## CdMg3Te4 [P-43m], Sn atom occupying a Mg lattice site, atomically ordered alloy
DD-RSH-CAM results
closest tin–cadmium distance, charge state -2: 2.83 Å
off-center distance of the Sn dopant, charge state -2: 0.70 Å